First-principles data

* rhombohedral ScNi9In2 (R-3m): r²SCAN formation enthalpy -0.2 eV atom⁻¹
* La5PtTe4 (I4/mmm): r2SCAN+rVV10 imaginary dielectric function ε2 (interband only) at 0.5 eV 67, imaginary dielectric function ε2 (interband only) at 0.75 eV 22, imaginary dielectric function ε2 (interband only) at 1 eV 9.9, imaginary dielectric function ε2 (interband only) at 1.25 eV 7.8, imaginary dielectric function ε2 (interband only) at 1.5 eV 4.8, imaginary dielectric function ε2 (interband only) at 2 eV 3.8
* Pd5SiBi (P4/mmm): r²SCAN number of electrons in occupied 6p states per Bi atom 3.1, occupied Bi 6p band center relative to the Fermi level -4.39 eV
* Y2RhIr3Ga4 (P-4m2): r²SCAN average Bader volume of Y 15.3 Å³, average Bader volume of Rh 19.3 Å³, average Bader volume of Ir 25.0 Å³, average Bader volume of Ga 13.5 Å³
* Zn5Al (C2/m): r²SCAN perceptual lightness L* 93, CIELAB red-green coordinate a* 6, CIELAB b* (+ yellow, − blue) 6, CIELAB chroma C* 8
* trigonal AcAlIO6 (P312): r²SCAN ε1 at 633 nm 4.7, imaginary part of the relative permittivity at 633 nm 0.00
* BaPd6Ga4 (P-6m2): r²SCAN spectral width of the indefinite-permittivity range 0.00 eV, interband ε2 averaged over 800–2500 nm 41
* tetragonal FeCo (P4mm): r²SCAN magnetization 2.42 T, spin polarization ratio at the Fermi level -39 %; vs experiment: FeCo (phase not stated): saturation magnetisation = 2.4 T (approximate value, 50% Co)
* orthorhombic K2CdBrCl3 (Immm): r2SCAN+rVV10 E above hull 72 meV/atom, E_coh 3.02 eV atom⁻¹, crystal density 2.88 g cm⁻³
* C14H18BrClN2 (P-1): r2SCAN+rVV10 me* (5° from [110]) 7.7 m₀, me* (6° from [1−10]) 17 m₀
* trigonal ZnGaAlF6 (P312): r²SCAN average Bader volume of Zn 8.9 Å³, average Bader volume of Ga 23.7 Å³, average Bader volume of Al 3.0 Å³, average Bader volume of F 15.1 Å³
* orthorhombic LiSmGe2 (Pnma): r²SCAN ε1 at 633 nm 11, imaginary part of the relative permittivity at 633 nm 16